First-principles data

At the hybrid DFT (HSE06) level, F8KSrZn2 [#82] shows a maximum absolute local magnetic moment on Zn (atomic-sphere integration) of 0.19 μ_B and a maximum absolute local magnetic moment on F (atomic-sphere integration) of 0.15 μ_B. According to DFT (r2SCAN), Ge2LaNiPd [#129] has an ε″ (interband, 3 eV) of 9.9 and an ε″ (interband, 5 eV) of 7.9. According to r²SCAN+U shifted to the HSE06 gap, Cu3FeLi4O8 [#166] has a real part of the refractive index at 589 nm with the electric field perpendicular to c of 2.92 and a c-axis refractive index at 589 nm of 2.63. According to DFT (r2SCAN), Hf4VIr3 [I4/mmm] has a normalized volume derivative of the magnetic moment, (V/M)(dM/dV) of 3.63 and a bulk modulus under hydrostatic loading of 186 GPa. According to r²SCAN+U, AlO3Ti [#1] has a valence-band separation E_v1 − E_v2 within the VBM spin channel of 0.03 eV. At the DFT (r2SCAN) level, Fe4TaTi5 [#123] shows a plasma frequency of 3.29 eV, a √⟨v_F²⟩ of 3.94 ×10⁵ m/s, a product of resistivity and mean free path of 19.1 ×10⁻¹⁶ Ω m², a lowest plasma frequency ω_p of 2.20 eV, a largest principal value of ω_p of 3.72 eV and a ρ_0λ along the best axis of 15.0 ×10⁻¹⁶ Ω m². According to r²SCAN+rVV10 shifted to the HSE06 gap, C16H15BrN2O [P-1] has an energy at which direct absorption first reaches 1 per micrometre of 3.70 eV, a calculated absorption onset relative to the band gap of 0.08 eV, an energy at which direct absorption first reaches 10 per micrometre of 3.77 eV, a direct absorption coefficient at 589 nm of 0.00 per μm and a limiting efficiency of a 0.5-micrometre-thick solar cell based on the direct absorption spectrum of 0.6 %. According to DFT (r2SCAN), BaCaS3Zn [#63] (remark: elastically unstable) has an elastic constant C44 of -6.2 GPa, an elastic constant C55 of 32.0 GPa and an elastic constant C66 of 36.7 GPa. According to DFT (r2SCAN), Ga2MnS3Se [#1] has a shear elastic modulus of 23.5 GPa, an elastic modulus of 59.8 GPa, a Poisson ratio (ν) of 0.27, a ρ_calc of 3.86 g/cc, a bulk modulus under hydrostatic loading of 43.0 GPa and an elastic anisotropy index Aᵁ of 1.1. At the DFT (r2SCAN) level, Mg2SbSe [#166] shows an absorption cross section per particle volume (C_abs/V) for a small sphere immersed in water, 400 to 700 nm of 26 μm²/μm³ and an absorption cross section per particle volume (C_abs/V) for a small sphere immersed in water, 700 to 1350 nm of 7.0 μm²/μm³. According to r²SCAN+rVV10 shifted to the HSE06 gap, C12H8O2S [#4] has a RI (long-wavelength limit) of 1.81, a clamped-ion dielectric permittivity ε(∞) of 3.29, a refractive index at 589 nm of 1.86, a Δn (long-wavelength limit) of 0.267, a birefringence at 589 nm of 0.298 and an Abbe number V_d of 23. At the r²SCAN+U level, Ba3ZnW2O9 [C2] shows an O 2p orbital occupancy per atom of 5.1 and an oxygen 2p band centre (filled states only, valence band top at zero) of -4.26 eV. According to DFT (r2SCAN), Co2CuNi [#166] has an electronic DOS at the Fermi energy of 0.85 per eV per atom. According to r²SCAN+SOC, Br5CaNaRb2 [#36] has a hole-band spin splitting of 15 meV, a spin-splitting coefficient α_VB of 0.21 eV Å and a SOC-induced conduction-band spin splitting of 0.00 meV. At the r²SCAN+rVV10 level, CdGa2Cl8 [C2/m] shows an average Cd Bader charge of 1.23 e, an average Ga Bader charge of 1.64 e and an average Cl Bader charge of -0.57 e. At the r²SCAN+rVV10 shifted to the HSE06 gap level, C22H42N4NiO6 [P-1] shows an energy at which direct absorption first reaches 1 per micrometre of 5.86 eV, a calculated absorption onset relative to the band gap of 1.15 eV, an energy at which direct absorption first reaches 10 per micrometre of 7.15 eV, a direct absorption coefficient at 589 nm of 0.00 per μm and a limiting efficiency of a 0.5-micrometre-thick solar cell based on the direct absorption spectrum of 0.0 %.